We ran HISS on B_Si–H complex near the SiO2/Si(001) interface (model 3) (3.5 Å into the Si from interface 1) (remark: one site in one model; shallow levels aren't counted) and found that its energetically favored charge state with EF at the VBM of silicon is 0.00 e and its stable charge state with the Fermi level at the conduction band minimum of Si is -1 e.
When interstitial-type O defect near the boundary of non-crystalline Al2O3 on non-crystalline SiO2 (0.9 Å into the amorphous Al2O3 from interface 2, bonded to 4 Al at charge +2, bonded to 4 Al at charge -2, Fermi level at the VBM of amorphous Al2O3, against O2 molecules) is calculated with HSE06 (remark: one site in one model; the defect moves or rebonds away from this site; a charge may be bound only by the small cell; not checked against measurements), the formation energy for a defect charge of -1 is 2.72 eV.
We ran TASK on r2SCAN geometries on Hf-doped ZnO (P63mc, 6.25% of Zn sites substituted, 2.6×10²¹ cm⁻³) (periodic array of neutral dopants, at the undoped r2SCAN lattice, site symmetry 3m, no spin-orbit coupling) (remark: not checked against measurements; another form is close in energy, and other methods may prefer it) and found that its EF relative to the CB edge (undoped host, equal number of excess electrons, jellium countercharge) is 2.439 eV.
When layered hexagonal (held flat) AlN with C on 4.17% of the anion sites and O on 4.17% of the anion sites (stress-free, Al48C2N44O2 cell) is calculated with r2SCAN+rVV10, the effective coordination of C atoms is 4.9 and the mean bond length of carbon atoms is 1.943 Å.
We ran rev-vdW-DF2 on the band of the rock of CH3 bonded to N (mixed with the antisymmetric N-C stretch of CH3 bonded to N; the 3rd highest in wavenumber of 3 such; one mode per cell) at the reacting site after the step O-SiMe3* + Sn(NMe2)4 → O-Sn(NMe2)3* + SiMe3(NMe2) (earlier: SiMe3(NMe2) binds at O-H and loses NMe2 as HNMe2) on SiO2(101) (α-cristobalite, 4.9 single silanols/nm²) (1.6 nm² cell) (remark: not checked against measurements; the product may have lower forms) and found that its surface-normal component of the infrared intensity per cell is 130 km/mol.
When a periodically ordered alloy containing 1 Se_Mo per 16 Mo lattice sites in molybdenum in Im-3m, #229 (neutral Mo15Se cell of symmetry Pm-3m, in tension along [100], other stresses relaxed) is calculated with r2SCAN, the length of the most stretched Mo–Mo bond at 0% tensile strain is 3.163 Å, the length of the most stretched Mo–Mo bond at 1% tensile strain is 3.197 Å, the length of the most stretched Mo–Mo bond at 2.5% tensile strain is 3.248 Å, the length of the most stretched Mo–Mo bond at 5% tensile strain is 3.332 Å, the length of the most stretched Mo–Mo bond at 7.5% tensile strain is 3.415 Å and the length of the most stretched Mo–Mo bond at 10% tensile strain is 3.500 Å.
We ran HSE06 on r2SCAN geometries on an O atom (bonded to 3 Ga at 1.82 to 2.00 Å) in Ga-Zn-O in the amorphous phase (Ga:Zn at. ratio 5:1) (defect-free, quenched sample 3) (remark: such values missed their lab check; a learned potential made the glass) and found that its ¹⁷O NMR quadrupolar coupling parameter C_Q is 3.73 MHz.
When the cleavage of the In–N bond by aqueous HF2⁻ in the In(OH)2(H2O)-NHIn(OH)2(H2O) cluster model of InN (3 further explicit waters, etchant at 1 mol/L, a path on which the metal first binds the new group) is calculated with PBE0-D3(BJ)/SMD//B3LYP-D4 (remark: this method missed its lab check; the metal has fewer neighbors than in many solids, so may react far more easily than its film; the metal may hold too few waters; ωB97M-V's barriers on metals are below measured ones; forms with a further bridge, which can be much lower, were left out), the Δ‡G at 25 °C (greatest increase from the reactants or any preceding local minimum) is 62.8 kJ mol⁻¹ and the log10 of the Eyring rate constant per bond (s⁻¹) at 25 °C and 1 M etchant is 1.8.
We ran harmonic transition-state theory on RPBE//rev-vdW-DF2 on the reaction Si2H6* → 2 SiH3* on Ni-terminated δ-Ni2Si(100) (axes b < a < c) precovered with 5.7 CO per nm² (1.05 nm² cell) (remark: the layer rearranges into a higher form than its reference, and a lower one may exist) and found that its log10 of the backward rate constant in site⁻¹ s⁻¹ at 300 °C and unit coverages is 0.8 and its log10 of the reactive sticking coefficient at 300 °C, neglecting site blocking by the layer is -8.0.
We ran PBEsol on HSE06 geometries on the complex formed by a H interstitial and Al-site Zr in aluminium nitride (charge -1, spin 1/2, about Cs symmetry, nucleus: N with 3 Al at 1.84 to 1.85 Å and 1 Zr at 2.20 Å, 2.2 Å from the atom with the most spin) and found that its isotropic part of the nitrogen-14 hyperfine tensor is -0.90 MHz, its ¹⁴N anisotropic hyperfine constant b (A∥ = a + 2b) is 1.34 MHz, its ¹⁴N NQCC is -0.87 MHz and its site spin magnetisation (Voronoi-cell integration) is 0.042 electrons.
When Al on La's site in hexagonal La2O3 in P-3m1 (charge +1, C1 but nearly Cs symmetry) is calculated with r2SCAN, the mean Al–O distance (defect Al to 4 O neighbours) is 1.800 Å and the net integrated spin magnetization is 1 μ_B.
When CaNiIn4 in Cmcm (averaged over orientations, single crystal with fully diffuse surfaces) is calculated with r2SCAN + a Boltzmann size-effect model (remark: not checked against measurements; its bulk resistivity comes from a calculation that missed its lab check), the square-wire resistivity at 295 K and 5 nm linewidth is 49.7 micro-ohm cm, the square-wire resistivity at 295 K and 10 nm linewidth is 32.3 micro-ohm cm, the square-wire resistivity at 295 K and 20 nm linewidth is 23.4 micro-ohm cm and the square-wire resistivity at 295 K and 50 nm linewidth is 18.2 micro-ohm cm.
When the aqueous cleavage of the Si-Si bond of Si(SiH3)2F-SiH3 (a cluster model of silicon) by F⁻ with NH4⁺ (3 further explicit waters, etchant at 1 mol/L, its parts already together, associative path) is calculated with r2SCAN-D4/SMD//B3LYP-D4 (remark: this method missed its lab check), the G(reactant complex) − G(separated reactants) at 25 °C is 8.5 kJ mol⁻¹, the ΔG‡(TS1) vs. separated reactants (Si–F formation, 25 °C) is 53.0 kJ mol⁻¹, the free-energy difference at 25 °C (first intermediate, an adduct, minus separated reactants) is 9.1 kJ mol⁻¹, the Gibbs free energy of the second intermediate (bond cleaved, new group on the central atom) relative to the separated reactants at 25 °C is 80.3 kJ mol⁻¹, the TS3 free energy relative to the reactants at infinite separation (Si-O bond-forming step with H transfer, T = 25 °C) is 81.2 kJ mol⁻¹ and the relative Gibbs energy of the post-reaction complex (25 °C, separated reactants as zero) is -73.1 kJ mol⁻¹.
We ran HSE06 on Cl interstitial in amorphous In-Ga-Zn-O (In:Ga:Zn = 10:1:1) (at a site where it rests at charge -1 as a chloride ion, with Cl bonded to In at 2.64 Å, In at 2.72 Å, In at 2.94 Å, Fermi level at the conduction band minimum, against ½Cl2) (remark: a learned potential made the glass; not checked against measurements; one site in one model; includes a lasting rearrangement of the glass) and found that its energy of formation for charge state -1 is -0.66 eV.
We ran RPBE on the complex formed by an O interstitial and P on a lattice site in germanium (at the measured lattice, charge +1, Cs symmetry) and found that its O–P bond length at the defect (64-site supercell, single k-point) is 1.593 Å.
We ran PBEsol ΔSCF on r2SCAN+rVV10 geometries on a surface O atom (bonded to 2 Zr, and to Ta of the adsorbate; 0.1 Å above the adsorbate-free surface's top heavy atom) beside intact adsorbed TaCl5 on pristine monoclinic ZrO2(-111) (coverage 0.75 per nm²) (remark: its lab check passed, but had no case like this) and found that its BE(O 1s) relative to E_vac of the surface prior to adsorption (single-line experimental calibration) is 535.90 eV and its ΔBE(O 1s) vs. the substrate peak is 0.56 eV.